DFT results

When orthorhombic K₅RbAu₄BrCl (Imm2, no. 44) is calculated with r²SCAN+D4, the mean electron mass is 0.34 m_e.